Simulation summary

Calculations on the complex formed by hafnium-site scandium and hafnium-site tantalum in ferroelectric orthorhombic HfO2 (charge -1, spin 1/2, about C1 symmetry, nucleus: Ta with 7 O at 1.98 to 2.33 Å, part of the defect and with the most spin) with DD-PBE0 on HSE06 geometries (remark: transition-metal guests' couplings missed their lab check; the electron may be partly the host's own; the orbital term is left out, and may be large; the isotropic part lacks core polarization) yield a ¹⁸¹Ta anisotropic hyperfine parameter b (A∥ = a + 2b) of -76.3 MHz. Calculations on Ta on Hf's site in HfZrO4 (Pc) (polar orthorhombic phase, Hf and Zr in alternate (001) planes, charge -1, spin 1, about C1 symmetry, nucleus: Ta with 7 O at 2.11 to 2.30 Å, part of the defect and with the most spin) with r2SCAN on HSE06 geometries (remark: transition-metal guests' couplings missed their lab check; the orbital term is left out, and may be large; the isotropic part lacks core polarization; in a test radical the isotropic part was over 25% off the all-electron value) yield a ¹⁸¹Ta anisotropic hyperfine parameter b (A∥ = a + 2b) of 12.8 MHz. Calculations on the complex formed by zirconium-site germanium and zirconium-site tantalum in monoclinic O2Zr (P21/c) (charge 0, spin 1/2, about C1 symmetry, nucleus: Ta with 7 O at 1.96 to 2.25 Å, part of the defect, 3.89 Å from the atom with the most spin) with r2SCAN on HSE06 geometries (remark: transition-metal guests' couplings missed their lab check; this charge is never the stable one; the isotropic part lacks core polarization; in a test radical the isotropic part was over 25% off the all-electron value) yield a ¹⁸¹Ta anisotropic hyperfine parameter b (A∥ = a + 2b) of 0.75 MHz. With PBEsol on HSE06 geometries, we obtain for aluminum-site tantalum in α-Al2O3 (charge +1, spin 1/2, about C1 symmetry, nucleus: Ta with 6 O at 1.91 to 2.09 Å, part of the defect and with the most spin) (remark: transition-metal guests' couplings missed their lab check; the orbital term is left out, and may be large; the isotropic part lacks core polarization) a ¹⁸¹Ta anisotropic hyperfine parameter b (A∥ = a + 2b) of -87.6 MHz.